Simulation summary

| crystal | system | method | result |
|---|---|---|---|
| reaction dmbd* → CH3C(CH)C(CH2)CH3* + H* on Ru(10-11) | dmbd: 2,3-dimethylbutadiene | harmonic transition-state theory on RPBE//rev-vdW-DF2 | log10 of the forward rate constant in s⁻¹ (200 °C) 9.4; log10 of the forward rate constant in s⁻¹ (300 °C) 10.1; log10 of the forward rate constant in s⁻¹ (400 °C) 10.6; log10 of the backward rate constant in s⁻¹ (300 °C, per site at unit coverages) 6.4; log10 of the reaction probability per collision from the gas (300 °C) -0.1 |
| decomposition of adsorbed CH3C to adsorbed CH3 and adsorbed atomic carbon on the Mo(321) surface | - | harmonic transition-state theory on RPBE//rev-vdW-DF2 | log10 of the forward rate constant in s⁻¹ (200 °C) 3.0; log10 of the forward rate constant in s⁻¹ (300 °C) 4.9; log10 of the forward rate constant in s⁻¹ (400 °C) 6.3; log10 of the backward rate constant in s⁻¹ (300 °C, per site at unit coverages) 0.7 |